Compound; Case; Theory; Remark; Result
dysprosium-doped wurtzite AlN (4.17% of cation sites); stress-free, one quasi-random Al46Dy2N48 cell; r2SCAN+rVV10; -; "cell volume divided by the number of cation sites 21.27 Å³; c/a ratio 1.598; mean dimensionless internal parameter, u 0.3824"
Gd/F co-substituted tetragonal ZrO2 of space group P42/nmc, with Gd on 6.25% of cation sites and F on 3.12% of anion sites; stress-free, one quasi-random Zr30Gd2O62F2 cell; r2SCAN+rVV10; -; cell volume divided by the number of cation sites 34.07 Å³
wurtzite Al0.67Sc0.33N:Hf with 6.25% cation-site substitution and 2.08% of cation sites vacant for charge compensation; stress-free, one quasi-random Al28Sc16Hf3N48 cell, uniform polarization reversal through the layered hexagonal structure; r2SCAN+rVV10; -; "volume per cation site at the transition state 22.58 Å³; axial ratio c/a at the transition state 1.289; calculated VBM–CBM gap (at the transition state) 2.07 eV"
wurtzite AlN with Zn on 8.33% of the cation sites and Zr on 8.33% of the cation sites; stress-free, one quasi-random Al40Zn4Zr4N48 cell, uniform polarization reversal through the layered hexagonal structure; r2SCAN+rVV10; -; "volume per cation site at the transition state 20.58 Å³; axial ratio c/a at the transition state 1.278; calculated VBM–CBM gap (at the transition state) 2.40 eV"
cubic zinc-blende AlN with 16.7% of the cations substituted by Mg and 16.7% by Si; stress-free, one quasi-random Al32Mg8Si8N48 cell; r2SCAN+rVV10; -; cell volume divided by the number of cation sites 20.97 Å³
polar orthorhombic (Pca21) Hf0.5Zr0.5O2 with La on 6.25% of the cation sites and compensating vacancies on 1.56% of the O sites; (001) film at -1% biaxial strain, one quasi-random Hf15Zr15La2O63 cell; r2SCAN+rVV10; -; "cell volume divided by the number of cation sites 33.71 Å³; average anion off-centering along the polar direction, relative to the fluorite sites 0.286 Å; mean biaxial stress (tension positive) -4.4 GPa"
tetragonal (P42/nmc) Hf0.5Zr0.5O2 with Ge on 6.25% of the cation sites; clamped to the polar phase's (111) plane at -1% biaxial strain, in its own lowest orientation, one quasi-random Hf15Zr15Ge2O64 cell; r2SCAN+rVV10; the tetragonal cell is distorted, and is tetragonal only on average; "cell volume divided by the number of cation sites 33.54 Å³; mean biaxial stress (tension positive) 0.6 GPa"
boron-doped wurtzite GaN (8.33% of cation sites); (0001) film at -2% biaxial strain, one quasi-random Ga44B4N48 cell, lowest unconstrained path found for polarization reversal in 48 formula units; r2SCAN+rVV10; -; "volume per cation site at the transition state 21.45 Å³; axial ratio c/a at the transition state 1.724; calculated VBM–CBM gap (at the transition state) 2.38 eV"